Formula, Case, Theory, Remark, Stable charge with the Fermi level at the VBM of 4H-SiC [e], Stable charge with the Fermi level at the CBM of 4H-SiC [e]
Ge on Si's site with added H near the interface of nitrided SiO2 on the polar faces of 4H-SiC, "3.2 Å into the 4H-SiC from interface 1, the Si face, (0001), of 4H-SiC against nitrided SiO2", r²SCAN, one site in one model; shallow levels aren't counted, 1, -1
substitutional C on the Si site near the Al₂O₃/4H-SiC(0001) interface, "1.0 Å into the 4H-SiC from interface 1, the Si face, (0001), of 4H-SiC against Al2O3, at a site bonded to 3 C + 1 O", TASK, one site in one model; shallow levels aren't counted; includes a wider rearrangement of the stack, 0.00, -2